Computed values

crystal & symmetry & case & theory & remark & result \\
\hline
Ba1 O7 P2 Zn1(001) slab & P-1 & BaO termination above 2 O, from the bulk band edges & DFT (r2SCAN) & - & ionization energy 6.18 eV \\
monoclinic NaSbS2 & C2/c & Sb on Na's site & r2SCAN with HSE06 band edges & further charges may be stable & transition level above valence band (+2/+1) 1.48 eV; transition level below conduction band (+2/+1) 0.10 eV; transition level above valence band (+1/0) 1.55 eV; transition level below conduction band (+1/0) 0.02 eV \\
N1 Zr3(100) slab & Cmme & N1 Zr3 termination above N1 Zr3 & DFT (r2SCAN) & - & surface energy 1.65 J/m2 \\
β-Li3TaO4 & - & W replacing Ta & DD-RSH-CAM & - & transition level above valence band (-2/-3) 6.74 eV; transition level below conduction band (-2/-3) 1.21 eV \\
MgBeS2 & I-42d & F on S's site, in the growth that favours it most & r2SCAN with HSE06 band edges & - & formation energy with Fermi level in mid gap 0.67 eV \\
Gd1 H3(10-11) slab & P6_3/mmc & Gd termination above 2 H & DFT (r2SCAN) & - & outer atoms move out from slab middle (Gd) -0.10 Å \\
PtSi3P2 & P1 & (014) surface, ending in PtSi3P2 over PtSi3P2, from the bulk band edges & hybrid DFT (HSE06) & - & ionization energy 5.49 eV \\
beta-Si3N4 & - & defect pair of Hf replacing Si and Mg replacing Si & DFT (r2SCAN) & the host may rearrange around Hf_Si–Mg_Si(+1) & transition level above valence band (+1/0) -0.09 eV \\
Al4 O15 Sr6 Y2(001) slab & C2 & SrO termination above Sr, from the bulk band edges & hybrid DFT (HSE06) & - & electron affinity -0.67 eV \\
baddeleyite TiO2 & - & Ga replacing Ti, under the most favorable growth conditions for the defect & r2SCAN with HSE06 band edges & - & formation energy with Fermi level at valence band top (charge +1) 2.05 eV; formation energy with Fermi level at valence band top (charge 0) 2.45 eV; formation energy with Fermi level at valence band top (charge -1) 2.89 eV \\
BaGaF5 & P212121 & interstitial Ba & r2SCAN with HSE06 band edges & further charges may be stable & transition level above valence band (+2/0) 6.67 eV; transition level below conduction band (+2/0) 1.87 eV \\
Ba0.381Pb0.619TiO3 & P4mm & chemically disordered alloy & DFT (r2SCAN) & - & volume 13.0 Å³/atom \\
Ga1 P1 & - & defect pair of Zn replacing Ga and the P vacancy & hybrid DFT (HSE06) & v_P can rearrange into a lower defect & binding energy (positive if they attract) (Zn_Ga(-1) + v_P(+3) → Zn_Ga–v_P(+2)) 1.44 eV; binding energy (positive if they attract) (Zn_Ga(-1) + v_P(+1) → Zn_Ga–v_P(0)) 0.86 eV; binding energy (positive if they attract) (Zn_Ga(-1) + v_P(0) → Zn_Ga–v_P(-1)) 0.63 eV; binding energy (positive if they attract) (Zn_Ga(-1) + v_P(-1) → Zn_Ga–v_P(-2)) -0.08 eV \\
Al2 Mn1 Te4(001) slab & I-42m & a half layer of Mn termination above 2 Te & r2SCAN+rVV10 & - & filled surface states above valence top 0.84 eV; tensile surface stress averaged over directions 0.0 N/m \\
Al1 C2 Ga1 Mn4(10-11) slab & P-6m2 & Ga termination above Mn and C & DFT (r2SCAN) & - & work function 4.38 eV \\
Y6 Zn23(111) slab & Fm-3m & Zn termination above 3 Zn & DFT (r2SCAN) & - & work function 3.76 eV \\
Ta4Rh5 & I4/mmm & (301) surface, ending in Ta over Ta2Rh5 & DFT (r2SCAN) & - & work function 4.82 eV \\
A-La2O3 & - & defect pair of Al replacing La and Si replacing La & hybrid DFT (HSE06) & - & binding energy (positive if they attract) (Al_La(+1) + Si_La(+1) → Al_La–Si_La(+2)) 0.00 eV; binding energy (positive if they attract) (Al_La(0) + Si_La(+1) → Al_La–Si_La(+1)) -0.06 eV; binding energy (positive if they attract) (Al_La(0) + Si_La(-1) → Al_La–Si_La(-1)) 0.38 eV \\
LaScRh2Ga2 & P-3m1 & (0001) surface, ending in half a plane of La over Ga & DFT (r2SCAN) & - & outer atoms move out from slab middle (La) -0.45 Å \\
C4H5LiO2 & C2/c & - & r2SCAN+rVV10 & - & exfoliation energy 10.4 meV/Å²; exfoliation energy 9 meV/atom; layer ionisation energy 5.78 eV; layer electron affinity 1.53 eV \\
orthorhombic-I HfO2(010) slab & - & O termination above Hf, O and O, from the bulk band edges & DFT (r2SCAN) & - & ionization energy 7.89 eV \\
As1 In1 & - & Li replacing In & DD-RSH-CAM & further charges may be stable & transition level above valence band (0/-1) 0.02 eV; transition level below conduction band (0/-1) 0.45 eV; transition level above valence band (-1/-2) 0.09 eV; transition level below conduction band (-1/-2) 0.38 eV \\
Li8 N2 Te1 & I4_1md & H interstitial, under the most favorable growth conditions for the defect & r2SCAN with HSE06 band edges & further charges may be stable & formation energy with Fermi level at valence band top (charge +1) -1.14 eV; formation energy with Fermi level at valence band top (charge -1) 3.59 eV \\
γ-MnP4 & - & H interstitial, under the most favorable growth conditions for the defect & r2SCAN with HSE06 band edges & - & formation energy with Fermi level at valence band top (charge +1) 0.58 eV; formation energy with Fermi level at valence band top (charge 0) 1.67 eV; formation energy with Fermi level at valence band top (charge -1) 3.21 eV \\